{"compound": "Ti2Ru2NiAl", "space_group": "P3m1, no. 156", "system": "neutral Ru monovacancy (V_Ru) (next to 3 Al, 3 Ni, 3 Ru and 5 Ti), 36-atom cell", "method": "SCAN+rVV10", "D(E) averaged from about 0.4 eV below to about 0.4 eV above EF [states/eV per atom]": 0.657}